formula, space group, case, method, remark, result
ordered Mg0.5Cd0.5S, P3m1, -, GGA-PBEsol, -, hole mass (harmonic mean over directions) 0.505 m_e
PbHfSiO5, C2/c, on the lattice of CaHfSiO5, r²SCAN, -, hole mass (harmonic mean over directions) 1.071 m_e
rhombohedral Al4C3, -, applied [1-100]–[11-20] shear of +3.6%, r²SCAN, -, hole mass (harmonic mean over directions) 0.716 m_e; energy relative to the unstrained cell 5.337 meV/atom; shear stress 4.169 GPa
C4F6, R-3m, under 4.5 GPa, r²SCAN+D4, doubtful, hole mass (harmonic mean over directions) 5.197 m_e
anticotunnite Li2O, -, -, HSE, doubtful, hole mass (harmonic mean over directions) 1.442 m_e
SiGeC2, P3m1, at 8 GPa, mBJ, -, hole mass (harmonic mean over directions) 0.628 m_e
C10H6S2, P-1, under 0.5 GPa, PBEsol+D3(BJ), doubtful, hole mass (harmonic mean over directions) 3.400 m_e
Cd5MgS3Se3, P3m1, -, PBEsol+D3(BJ), -, hole mass (harmonic mean over directions) 0.279 m_e
CaMnCl6, R-3, -, GGA-PBEsol, -, hole mass (harmonic mean over directions) 2.876 m_e; shear modulus (Hill average) 13.30 GPa; Young's modulus (Hill average) 33.99 GPa; elastic constant C11 40.83 GPa; elastic constant C12 11.13 GPa; elastic constant C13 20.07 GPa
Sc6MoO12, R-3, -, r²SCAN, doubtful, hole mass (harmonic mean over directions) 1.120 m_e
Bi2Te3O10, C2/c, "-2.25% (001) biaxial strain, out-of-plane dimension fixed", r²SCAN, -, "hole mass (harmonic mean over directions) 1.512 m_e; energy relative to the unstrained cell 4.931 meV/atom; mean in-plane stress, positive in tension -1.945 GPa"
Al2Se3, Pna21, at 1.5 GPa, GGA-PBEsol, -, hole mass (harmonic mean over directions) 0.304 m_e
Zn2Pb2GeO8, C2/m, -, mBJ, doubtful, hole mass (harmonic mean over directions) 2.194 m_e
Ca4As2HBr, R-3m, -, PBEsol+D3, -, hole mass (harmonic mean over directions) 0.611 m_e; shear modulus (Hill average) 20.92 GPa; Young's modulus (Hill average) 52.59 GPa; elastic constant C11 73.13 GPa; elastic constant C12 29.07 GPa
LuScTa2O8, P2, "+1.5% biaxial strain in the (100) plane, other dimensions held", GGA-PBEsol, -, "hole mass (harmonic mean over directions) 2.112 m_e; energy relative to the unstrained cell 5.103 meV/atom; mean in-plane stress, positive in tension 4.960 GPa"
Pb3Cl4Br2, P-3m1, -, GLLB-SC, doubtful, hole mass (harmonic mean over directions) 1.990 m_e